{"formula": "amorphous In-Ga-Zn-O (In:Ga:Zn = 1:2:1)", "case": "O atom (bonded to 1 In, 1 Ga and 1 Zn; 3.66 Å from the defect) at interstitial H (charge +1; as a hydroxyl; nearest metals Zn at 2.4 Å, Ga at 2.4 Å, In at 2.4 Å, Ga at 2.8 Å and In at 2.8 Å)", "xc": "HSE06 on r2SCAN geometries", "remark": "such values missed their lab check; a learned potential made the glass", "quadrupole coupling C_Q of ¹⁷O [MHz]": 4.09}